DFT results

## AgFe2SbTe4 (space group I-42m)
LDA results
remark: not the ground state
total magnetic moment per atom: 0.8 μB per atom